Compound; Symmetry; Method; Energy above the hull (EAH) [meV per atom]; Cohesive energy Ec [eV per atom]; Density [g/cm^3]
Ce3AlS6; Cmc21; r2SCAN; 0.0; 5.48; 4.18